First-principles data

CH2CH* on Ru(10-15) | rev-vdW-DF2 | net Bader charge of the adsorbate: -0.65 e | work function change upon adsorption at one adsorbate per 1.35 nm²: -0.20 eV | highest adsorbate normal-mode frequency (harmonic approximation): 2907 cm^-1